Simulation summary

At the HISS level, a Si dangling bond (backed by three Si, a model of the Pb1 centre) near the interface of Si4O5N2 on Si(001) (1.0 Å into the Si from interface 2, total charge +1, reaction: Si-H → bare Si + H in a nearby bond) (remark: one path at one site in one model; the same calculation in HSE06 missed its lab check) shows an energy of the transition state relative to the neutral passivated site alone and a hole at the valence edge of Si of 2.09 eV.